[PBEsol] Pb4GeTe5 in I4, tetragonal: atomic volume = 32.1 A^3/atom
[PET-MAD-S 1.6 (machine-learned potential)] Ta2NbWC3 in R3m, rhombohedral (remark: without LO-TO splitting): highest phonon wavenumber at q = 0 (without LO–TO splitting) = 691 cm⁻¹
[r²SCAN] (10-10) V2CrB6 surface in P6/mmm, hexagonal, d_slab = 17.8 Å (remark: doubtful): magnetic moment = 0.11 μB per atom
[HSE06] CoPt3Ni3, (010) thin film, ~7 Å thick, indexed on the ordered crystal's axes, outermost Pt replaced by Pd: work function = 4.76 eV
[r²SCAN+D3(BJ)] TiMo3S7Se in Pm, neutral Mo vacancy (next to 4 S and 2 Se), 24-atom cell (remark: doubtful: the cell, or its vacuum, may be too small for this result): mean density of states in a window of roughly ±0.4 eV centred on EF = 0.436 states/eV per atom
[r²SCAN] (100) Pd6ZnSi surface in I4/mmm, tetragonal, d_slab = 10.1 Å (remark: doubtful): mean density of states in a window of roughly ±0.2 eV centred on EF = 0.519 states/eV per atom
[SevenNet-l3i5 (machine-learned potential)] Fe2SSe in P4mm, neutral Fe vacancy, 32-atom cell, from the pure elements (remark: doubtful: it includes the strain energy of another functional's geometry): formation energy = 1.02 eV
[HLE16] BaVAsO6 in P312, trigonal: average ε∞ = 4.289, isotropically averaged refractive index n(λ → ∞) = 2.071
[PBEsol] Y4AsP2 in P21/m, monoclinic, neutral As_P, 28-atom cell, μi = μi(pure element): formation energy = 0.36 eV
[HSEsol] (100) B5N4P surface in I-4, tetragonal, d_slab = 12.1 Å: ionization potential (IP) = 5.67 eV
[PBEsol] BaAg2HfSe4 in I222, orthorhombic: formation energy = -0.98 eV atom⁻¹
[r²SCAN] (100) PbCdSnTe3 surface in Imm2, orthorhombic, d_slab = 4.4 Å: mean nearest-neighbour distance = 2.859 angstrom, film thickness measured between the outermost atomic centers = 2.666 angstrom, minimum interatomic distance = 2.758 angstrom
[MS-B86bl] Ti6Ga2P in P-62m, hexagonal: mean density of states in a window of roughly ±0.4 eV centred on EF = 0.904 states/eV per atom
[HSE06] Ge7Si2C3 in Cm, monoclinic, neutral V_C (site 3 of 3), 36-atom cell, μi = μi(pure element) (remark: doubtful: it includes the strain energy of another functional's geometry): formation energy = -0.36 eV
[HSE06] Ba2HfTaO6 in Fm-3m, cubic, Cs_Ba, 1 out of 8: mean density of states in a window of roughly ±0.4 eV centred on EF = 0.153 states/eV per atom
[PBEsol] ScInZnSe3 in Cmcm, orthorhombic (remark: doubtful): average electron effective mass = 0.74 m0